DFT results

ZrRu2Si (zirconium ruthenium silicide) (space group Fm-3m, no. 225), at 6 GPa / PBEsol+DMFT / theoretical bandgap energy 0.27 eV